compound	space group	system	method	remark	result
ordered Sc0.125Al0.875N	Cm	argon interstitial defect (Ar_i), an ordered alloy	HSE06	the guest may have taken a host atom's site	distance from the Ar atom to its nearest neighbour, Al (charge +3) 2.41 Å; distance from the Ar atom to its nearest neighbour, Al (charge +2) 2.41 Å
ordered Ga0.875Al0.125As	F-43m	argon interstitial defect (Ar_i), an ordered alloy	HSE06	-	distance from the Ar atom to its nearest neighbour, Al (charge 0) 2.54 Å